At the PBEsol level, a neutral Sc vacancy defect (Vac_Sc) in SrSc2FeO6 (strontium scandium iron oxide) (R-3) (calculated in a cell of 30 atoms) shows a density of states within about 0.4 eV of the Fermi level of 0.169 states/eV per atom, a spin polarisation near the Fermi level of -25.03 %, a net spin moment of the cell of 8.999 μB and a largest spin moment on one atom of 2.164 μB.
At the TM level, a neutral Ni vacancy defect (Vac_Ni) (next to 6 Al and 6 Ni) in intermetallic Ni2CuAl4 (R3m) (calculated in a cell of 28 atoms) shows a density of states within about 0.4 eV of the Fermi level of 0.488 states/eV per atom.
According to MS0, Ag substituting for In (4-fold site) in MgLa2Zn4In3 (C222) (1 in 9) has a density of states within about 0.4 eV of the Fermi level of 0.443 states/eV per atom.
According to r²SCAN, SrCa3Pd4Ag4 (Pmm2) has a density of states within about 0.4 eV of the Fermi level of 0.333 states/eV per atom, a shear modulus (Hill average) of 30.71 GPa, a Young's modulus (Hill average) of 81.58 GPa, an energy of mixing from CaPdAg and SrPdAg in the Imma structure of 1.834 meV/atom, a Poisson's ratio (Hill average) of 0.328 and a longitudinal speed of sound in a polycrystal of 4.093 km/s.
At the revTPSS level, a neutral O vacancy defect (Vac_O) (next to 2 Ru and 1 W) in WRuO4 (tungsten ruthenium oxide) (Cmmm) (calculated in a cell of 24 atoms) shows a density of states within about 0.4 eV of the Fermi level of 0.465 states/eV per atom.
At the r2SCAN+SOC level, an Au dopant on a Nb site (Au_Nb) in WC-type NNb (1 in every 27 substituted) (remark: doubtful: the average over energy may be far from the value at the Fermi level itself, and can even change the other way) shows a density of states within about 0.4 eV of the Fermi level of 0.116 states/eV per atom.
At the mBEEF level, a neutral Ga self-interstitial (Ga_i) in YRh2GaSi (yttrium rhodium gallium silicide) (P4/nmm) (calculated in a cell of 30 atoms) shows a density of states within about 0.4 eV of the Fermi level of 0.378 states/eV per atom.
According to HSE06, As2GaIn2Sb (P-3m1) has a density of states within about 0.4 eV of the Fermi level of 0.383 states/eV per atom.
At the TASK level, a Ge dopant on a Sn site (Ge_Sn) in intermetallic SrAuZn2Sn (I4mm) (doped with 20% germanium) shows a density of states within about 0.4 eV of the Fermi level of 0.289 states/eV per atom.
At the r2SCAN+D3(BJ) level, Pt2S2Se4Ta (P3m1) shows a density of states within about 0.4 eV of the Fermi level of 0.236 states/eV per atom.
According to r²SCAN, a neutral Pd-on-La antisite (next to 8 Cu and 4 Pd) in La2PdCu3 (Fmmm) (36-atom cell) has a density of states within about 0.4 eV of the Fermi level of 0.557 states/eV per atom.
At the r2SCAN+SOC level, an In dopant on a Pd site (In_Pd) (next to 4 Ca and 8 Pd) in intermetallic CaTaPd6 (P4/mmm) (1 in every 24 substituted) (remark: doubtful) shows a density of states within about 0.4 eV of the Fermi level of 0.192 states/eV per atom.
At the PBEsol level, an Al dopant on a Ga site (Al_Ga) (10-fold site) in intermetallic Sr2Ga3 (Fdd2) (1 in every 18 substituted) shows a density of states within about 0.4 eV of the Fermi level of 0.536 states/eV per atom.
At the r2SCAN+SOC level, a neutral Ge vacancy defect (Vac_Ge) (site 1 of 2) in AsGe5La8 (I-4) (calculated in a cell of 28 atoms) shows a density of states within about 0.4 eV of the Fermi level of 0.791 states/eV per atom.
At the HSE06 level, a neutral S-on-As antisite defect (S_As) in AsS2SeSn4 (P2/m) (calculated in a cell of 32 atoms) shows a density of states within about 0.4 eV of the Fermi level of 0.260 states/eV per atom.
According to PBEsol, Ti3Mn3Cr2 (R-3m) has a density of states within about 0.4 eV of the Fermi level of 0.995 states/eV per atom and an energy of mixing from Ti3Cr5 and Ti3Mn5 in the Im-3m structure of -65.06 meV/atom.